Calculated properties

formula & symmetry & theory & density [g/cm³] & energy above competing phases [meV/atom] & cohesive energy [eV/atom] & states at Fermi level [per eV per atom] \\
\hline
Ti$_2$RuO & Cmcm, #63 & r2SCAN meta-GGA & 7.09 & 78 & 6.37 & 0.29 \\